{"compound": "Sb4Te3", "space_group": "R-3m", "method": "r2SCAN+rVV10", "colour CIELAB (L*)": 88, "colour CIELAB (a*)": 1, "colour CIELAB (b*)": -3, "colour CIELAB (C*)": 3}
{"compound": "Zn2SnGeN4", "space_group": "Pmn21", "method": "r2SCAN meta-GGA", "mean Bader charge (Zn) [e]": 1.12, "mean Bader charge (Sn) [e]": 2.04, "mean Bader charge (Ge) [e]": 2.06, "mean Bader charge (N) [e]": -1.59}
{"compound": "Tl3Mn2PaSe6", "space_group": "C2/m", "method": "r2SCAN+rVV10", "electron effective mass [m_e]": 8.50}
{"compound": "Sc5Ti3N8", "space_group": "R-3m", "method": "r2SCAN meta-GGA", "plasma frequency [eV]": 5.19, "rms Fermi velocity [×10⁵ m/s]": 6.56, "resistivity times mean free path [×10⁻¹⁶ Ω m²]": 12.3, "lowest plasma frequency [eV]": 5.04, "highest plasma frequency [eV]": 5.26, "resistivity times mean free path along best axis [×10⁻¹⁶ Ω m²]": 12.1}